FeRuBi2O6 (space group #146), +0.5% biaxial strain in the (0001) plane by PBEsol -> relative change in the (0001) interplanar spacing -0.897 %